Calculated properties

a shorted capacitor of polar (Pca21) Hf0.5Zr0.5O2 (111) between Ru(0001) electrodes, 6 cation planes thick, ordered alloy, hcp Ru strained to fit the film, abrupt single-domain model, polarization counted from cubic fluorite, with In in place of all the outermost cations and 1/2 O removed for each outermost cation at its top interface by PBEsol on r2SCAN+rVV10 geometries (remark: not checked against measurements) => Δ[(φn,top + φn,bottom)/2] between polarization states (up − down) 0.04 eV, excess energy of the P↑ state over the P↓ state -0.61 J/m2
wurtzite Al₀.₆₇Sc₀.₃₃N(0001) thin-film capacitor with its top and bottom W(110) electrodes shorted together, 8 cation planes thick, ordered alloy with zigzag chains of the rarer cation, bcc W strained to fit the film, abrupt single-domain model, with 1/3 N removed for each outermost cation at its top interface by RPBE on r2SCAN+rVV10 geometries (remark: not checked against measurements) => Δ[(φn,top + φn,bottom)/2] between polarization states (up − down) -0.16 eV, excess energy of the P↑ state over the P↓ state 0.50 J/m2
MFM capacitor at V = 0 (film: Pca21 Hf₀.₅Zr₀.₅O₂ (001), both electrodes: TiN (111) with N termination), 8 cation planes thick, ordered alloy, rock-salt TiN strained to fit the film, abrupt single-domain model, polarization counted from cubic fluorite, with 1/2 H added for each outermost cation at its top interface by PBEsol on r2SCAN+rVV10 geometries (remark: not checked against measurements; an electrode reconstructed) => Δ[(φn,top + φn,bottom)/2] between polarization states (up − down) 0.11 eV, excess energy of the P↑ state over the P↓ state 0.36 J/m2
shorted metal-ferroelectric-metal structure of Pca2_1 Hf₀.₅Zr₀.₅O₂(001) with W(110) as top and bottom electrodes, 8 cation planes thick, ordered alloy, bcc W strained to fit the film, abrupt single-domain model, polarization relative to cubic fluorite, Pt replacing the metal in the top electrode's first plane by PBEsol on r2SCAN+rVV10 geometries (remark: not checked against measurements; an electrode reconstructed) => Δ[(φn,top + φn,bottom)/2] between polarization states (up − down) 0.27 eV, excess energy of the P↑ state over the P↓ state -1.02 J/m2
a shorted capacitor of wurtzite Al0.67Sc0.33N (0001) between Mo(110) electrodes, 8 cation planes thick, ordered alloy with zigzag chains of the rarer cation, bcc Mo strained to fit the film, single domain, with Ga in place of all the outermost cations at its top interface by PBEsol on r2SCAN+rVV10 geometries (remark: not checked against measurements; an interface reacted) => Δ[(φn,top + φn,bottom)/2] between polarization states (up − down) 0.37 eV, excess energy of the P↑ state over the P↓ state -0.66 J/m2
zero-bias junction of w-Al₀.₆₇Sc₀.₃₃N(0001) with Ti-terminated TiN(111) on both sides, 8 cation planes thick, ordered alloy with zigzag chains of the rarer cation, rock-salt TiN strained to fit the film, abrupt single-domain model, with Ru in place of the metal of the electrode's first plane at its top interface by LDA on r2SCAN+rVV10 geometries (remark: not checked against measurements; the electrode is strained by up to 5.6%; an electrode reconstructed) => Δ[(φn,top + φn,bottom)/2] between polarization states (up − down) -0.39 eV, excess energy of the P↑ state over the P↓ state -2.14 J/m2
a shorted capacitor of polar (Pca21) ZrO2 (111) between Ru(0001) electrodes, 6 cation planes thick, hcp Ru strained to fit the film, abrupt single-domain model, polarization counted from cubic fluorite, with 1/2 O added for each outermost cation at its top interface by RPBE on r2SCAN+rVV10 geometries (remark: not checked against measurements) => Δ[(φn,top + φn,bottom)/2] between polarization states (up − down) -0.04 eV, excess energy of the P↑ state over the P↓ state -0.50 J/m2
MFM capacitor at V = 0 (film: Pca21 HfO₂ (001), both electrodes: TiN (111) with Ti termination), 8 cation planes thick, rock-salt TiN strained to fit the film, abrupt single-domain model, polarization counted from cubic fluorite, with 1/2 O removed for each outermost cation at its top interface by r2SCAN+rVV10 (remark: not checked against measurements; electrons in the film probably pin an interface's barrier) => Δ[(φn,top + φn,bottom)/2] between polarization states (up − down) -0.58 eV
shorted MFM stack of RuAl(110)/o-Hf₀.₅Zr₀.₅O₂(001) (Pca21)/RuAl(110), 8 cation planes thick, ordered alloy, CsCl-type RuAl strained to fit the film, abrupt single-domain model, polarization counted from cubic fluorite, with 1/2 F added for each outermost cation at its top interface by TASK on r2SCAN+rVV10 geometries (remark: not checked against measurements) => Δ[(φn,top + φn,bottom)/2] between polarization states (up − down) 0.37 eV
shorted metal-ferroelectric-metal structure of Pca2_1 HfO₂(001) with Mo(110) as top and bottom electrodes, 8 cation planes thick, bcc Mo strained to fit the film, abrupt single-domain model, polarization counted from cubic fluorite, with 1 O added for each outermost cation at its top interface by LDA on r2SCAN+rVV10 geometries (remark: not checked against measurements) => Δ[(φn,top + φn,bottom)/2] between polarization states (up − down) -0.38 eV
shorted capacitor of wurtzite Al0.67Sc0.33N (0001) on Al(111) and under Ru(0001), 8 cation planes thick, ordered alloy with zigzag chains of the rarer cation, fcc Al and hcp Ru strained to fit the film, abrupt single-domain model by LDA on r2SCAN+rVV10 geometries (remark: not checked against measurements; an electrode reconstructed) => Δ[(φn,top + φn,bottom)/2] between polarization states (up − down) 0.30 eV, excess energy of the P↑ state over the P↓ state -0.73 J/m2
shorted ferroelectric capacitor with P4mm PbZr₀.₅Ti₀.₅O₃(001) meeting the terminal Ni plane of NiAl(001) at both interfaces, 16 cation planes thick, ending in (Zr,Ti)O2 below and PbO above, ordered alloy, CsCl-type NiAl strained to fit the film, abrupt single-domain model by RPBE on r2SCAN+rVV10 geometries (remark: not checked against measurements; carriers spilled into the film in r2SCAN+rVV10, so barriers and fields reflect a pinned band edge, not the interface) => Δ[(φn,top + φn,bottom)/2] between polarization states (up − down) 0.25 eV
a shorted capacitor of polar (Pca21) HfO2 (111) between Ru(0001) electrodes, 6 cation planes thick, hcp Ru strained to fit the film, abrupt single-domain model, polarization counted from cubic fluorite, with 1/2 O removed for each outermost cation at its top interface by TASK on r2SCAN+rVV10 geometries (remark: not checked against measurements) => Δ[(φn,top + φn,bottom)/2] between polarization states (up − down) -0.22 eV
shorted metal-ferroelectric-metal structure of Pca2_1 HfO₂(001) with W(110) as top and bottom electrodes, 8 cation planes thick, bcc W strained to fit the film, abrupt single-domain model, polarization counted from cubic fluorite, with 1/2 O added and 1/2 H added for each outermost cation at its top interface by r2SCAN+rVV10 (remark: not checked against measurements) => Δ[(φn,top + φn,bottom)/2] between polarization states (up − down) -0.27 eV, excess energy of the P↑ state over the P↓ state 0.06 J/m2, top-electrode bias that makes the up and down polarization states degenerate, to first order -0.06 V
shorted metal-ferroelectric-metal structure of Pca2_1 Hf₀.₅Zr₀.₅O₂(001) with Mo(110) as top and bottom electrodes, 8 cation planes thick, ordered alloy, bcc Mo strained to fit the film, abrupt single-domain model, polarization relative to cubic fluorite, Pt replacing the metal in the top electrode's first plane by TASK on r2SCAN+rVV10 geometries (remark: not checked against measurements; an electrode reconstructed) => Δ[(φn,top + φn,bottom)/2] between polarization states (up − down) 0.74 eV
shorted metal-ferroelectric-metal structure of Pca2_1 ZrO₂(001) with W(110) as top and bottom electrodes, 8 cation planes thick, bcc W strained to fit the film, abrupt single-domain model, polarization counted from cubic fluorite, with 1/2 O added for each outermost cation at its top interface by RPBE on r2SCAN+rVV10 geometries (remark: not checked against measurements) => Δ[(φn,top + φn,bottom)/2] between polarization states (up − down) -0.29 eV, excess energy of the P↑ state over the P↓ state 0.00 J/m2